Co5Zr (F-43m, cubic); r²SCAN; density of states within about 0.4 eV of the Fermi level 1.038 states/eV per atom; spin polarisation near the Fermi level -62.37 %; largest spin moment on one atom 1.897 μB
MgLi2Cl4 (Cmmm, orthorhombic), calcium at the magnesium position, 1-in-4 replacement; BEEF-vdW; calculated widest gap near the Fermi level 6.163 eV; calculated gap between filled and empty levels 6.163 eV
Au3Mg4As (R-3m, rhombohedral); r²SCAN; lattice constant a 4.632 Å; lattice constant c 23.35 Å
AlNi5Se2 (I4/mmm, tetragonal); HISS; density of states within about 0.2 eV of the Fermi level 0.302 states/eV per atom
GaTi3N(1 0 0) (P4/mbm, tetragonal), 11.3 Å thin film; HSE06; work function 2.57 eV
VNbTaC2 (R3m, rhombohedral), phosphorus at the carbon position (next to 3 Ta and 3 V), 1-in-14 replacement; PBEsol; density of states within about 0.4 eV of the Fermi level 0.469 states/eV per atom
lead metastannate (PbSnO3) (R-3c, rhombohedral), (11-20) surface, 8.7 Å thin film; PBEsol; electron affinity 4.38 eV
Cs2SnHgBr6 (R-3), neutral Cs vacancy, 30-atom cell, from the pure elements; SOGGA (remark: doubtful: it includes the strain energy of another functional's geometry); defect formation energy 3.65 eV
TaTi5O12 (C2/m); BEEF-vdW; density of states within about 0.4 eV of the Fermi level 0.498 states/eV per atom
ZrIn3Y3Te8 (R-3m, rhombohedral), neutral indium on the yttrium site, 30-atom cell, chemical potentials of the pure elements; PBEsol; defect formation energy 3.20 eV
Mn2MgO8 (P-3m1, trigonal), atomically thin sheet, 1-layer slab; LDA+U (remark: doubtful); mean electron mass 4.73 electron masses
AlPd3La2Si4 (P-4m2, tetragonal), neutral silicon on the palladium site (5-fold site), 30 atoms per supercell; PBEsol; density of states within about 0.4 eV of the Fermi level 0.316 states/eV per atom
PtY8Ge3Te4 (R-3m, rhombohedral), lanthanum at the yttrium position (next to 3 Ge and 3 Te), 1-in-16 replacement; r²SCAN; density of states within about 0.4 eV of the Fermi level 0.415 states/eV per atom
LaAuGaAl2 (Imm2), (100) surface, 8.6 Å film; r²SCAN; mean distance to the nearest neighbour 2.709 Å; distance between the film's outermost nuclei 6.855 Å; shortest distance between two atoms 2.493 Å
Au3Al2 (R-3m), neutral Al-on-Au antisite (12-fold site), 35-atom cell; PBEsol; density of states within about 0.4 eV of the Fermi level 0.336 states/eV per atom
Ga2AuZr (P4/mmm, tetragonal), neutral gallium vacancy defect, 32 atoms per supercell; HSE06; density of states within about 0.4 eV of the Fermi level 0.369 states/eV per atom